First-principles data

| crystal | case | functional | remark | result |
|---|---|---|---|---|
| solid Ca(dme)(C5H5)2 | molecular crystal, space group Fdd2, 2 formula units per primitive cell | rev-vdW-DF2 | this method missed its lab check on differences between like compounds | zero-point energy change on sublimation -5.2 kJ/mol |
| GaN | P on the N site paired with Mn on the Ga site, charge 0, spin 2, about C3v symmetry, nucleus: P with 1 Mn at 2.24 Å and 3 Ga at 2.24 Å, part of the defect, 2.24 Å from the atom with the most spin | r²SCAN on HSE06 geometries | the isotropic part lacks core polarization | isotropic ³¹P hyperfine coupling constant -53.3 MHz; b(³¹P) (A∥ = a + 2b) -14.2 MHz |
| the aqueous oxidation of the Si-Si bond of SiH2-SiH2 in the ring SiH2(SiH2)4 (a cluster model of amorphous silicon) by peracetic acid | 3 further explicit waters, etchant at 1 mol/L, multistep oxidation | ωB97M-V/C-PCM//B3LYP-D4 | this method missed its lab check; the change with temperature is unreliable | common logarithm of the transition-state theory (TST) rate per bond per second in 1 molar etchant at 80 °C -6.3 |
| loss of H from adsorbed AlH(N(CH₃)₂) to adsorbed Al(N(CH₃)₂) plus adsorbed H on Ni₂Al₃(101̄1) (Al termination) | - | RPBE//rev-vdW-DF2 | this method puts whole depositions too far uphill | reaction energy with each species adsorbed separately 0.10 eV |
| isolated W adatom on Cu(111) whose top layer contains Mn at a fraction of 1/4 | - | PBEsol | functionals disagree on its spin; the added element's arrangement is assumed | energy change upon incorporation by exchange with a surface atom -1.259 eV |
| O atom in an interstitial position near the boundary between orthorhombic Hf₀.₅Zr₀.₅O₂(100) and amorphous SiO₂ | 0.5 Å into the amorphous SiO2 from interface 2, bonded to 1 O + 1 Zr at charge 0, bonded to 1 Hf + 1 Si + 1 Zr at charge -2, Fermi level at the VBM of orthorhombic Hf0.5Zr0.5O2, against O2 molecules | HSE06 | one site in one model; the defect moves or rebonds away from this site; not checked against measurements | defect formation energy in charge state -1 3.77 eV |
| amorphous In-Ga oxide (In:Ga = 2:1) | O atom (neighbours In at 2.05 Å (which has 6 O), In at 2.12 Å (6 O), In at 2.17 Å (6 O), In at 2.65 Å (5 O); 2.75 Å from the defect) at an O vacancy (charge 0; the missing O was bonded to 2 In and 1 Ga; nearest metals In at 1.6 Å, Ga at 1.7 Å, In at 2.6 Å, In at 3.3 Å and In at 3.6 Å) | LAK with a full core hole on r²SCAN geometries | such values missed their lab check; a learned potential made the glass | O K-edge XANES onset shift (same atom, with defect minus without) -0.40 eV; O K-edge XAS spectral centroid relative to that of the same atom in the absence of the defect -0.01 eV |
| methylcyclopentadienyl (MeCp) adlayer on the (100) face of iridium | surface cell area 1.86 nm² | r²SCAN+rVV10//rev-vdW-DF2 | not checked against measurements | average formation energy per adsorbed species at 0.5 per square nanometre, relative to CH₄ and H₂ in the gas phase 3.70 eV; average formation energy per adsorbed species at 1.1 per square nanometre, relative to CH₄ and H₂ in the gas phase 3.76 eV; average formation energy per adsorbed species at 1.6 per square nanometre, relative to CH₄ and H₂ in the gas phase 3.81 eV; average formation energy per adsorbed species at 2.1 per square nanometre, relative to CH₄ and H₂ in the gas phase 3.87 eV; average formation energy per adsorbed species at 2.7 per square nanometre, relative to CH₄ and H₂ in the gas phase 3.95 eV |